Simulation summary

1. In4Ga3AlAs8 in Pm, neutral In-on-Ga antisite (site 1 of 3), 32-atom cell, from the pure elements: PET-OMat-S (machine-learned potential) formation energy 0.24 eV
2. trigonal TlGeSbBr6 in P312, neutral interstitial copper atom, 27-atom cell, from the pure elements: DFT-r2SCAN formation energy 2.24 eV
3. orthorhombic GaAlSb2 in Pmm2, neutral antisite aluminum on the antimony sublattice (site 1 of 6), 24-atom cell, from the pure elements: DFT-HSE06 (remark: doubtful: it includes the strain energy of another functional's geometry) formation energy 2.46 eV
4. La6Bi2AsTe3 in P-1, neutral La vacancy (next to 1 As, 2 Bi and 3 Te), 36-atom cell, from the pure elements: r²SCAN+SOC (remark: doubtful: it includes the strain energy of another functional's geometry) formation energy 2.71 eV
5. Nb2CuAl3 in R-3m, neutral Al vacancy, 24-atom cell, from the pure elements: PET-OMat-S (machine-learned potential) formation energy 2.03 eV
6. monoclinic ZrSSe in P2/m, neutral vacant zirconium site (next to 2 S and 4 Se), 24-atom cell, from the pure elements: DFT-PBEsol (remark: doubtful: it includes the strain energy of another functional's geometry) formation energy 6.74 eV
7. monoclinic GeSi7 in C2/m, neutral interstitial silicon, 48-atom cell, Ge-rich: PET-MAD-S 1.6 (machine-learned potential) formation energy 4.00 eV
8. orthorhombic In3GaAlSb5 in Imm2, neutral antisite gallium on the antimony sublattice (site 3 of 5), 30-atom cell, from the pure elements: DFT-PBEsol formation energy 1.24 eV
9. Cu7Si in Fm-3m, neutral Cu vacancy (next to 12 Cu), 32-atom cell, Si-rich: PET-OMat-S (machine-learned potential) formation energy 0.66 eV
10. trigonal HgZn2Se2Te in P3m1, neutral vacant zinc site (next to 1 Se and 3 Te), 24-atom cell, from the pure elements: vdW-DF-C09 (remark: doubtful: it includes the strain energy of another functional's geometry) formation energy 1.88 eV
11. orthorhombic SrCaAg2 in Pmma, neutral vacant strontium site, 32-atom cell, from the pure elements: DFT-PBEsol formation energy 2.14 eV
12. tetragonal SrMg2InGe in I4mm, neutral vacant strontium site, 25-atom cell, from the pure elements: DFT-PBEsol formation energy 2.81 eV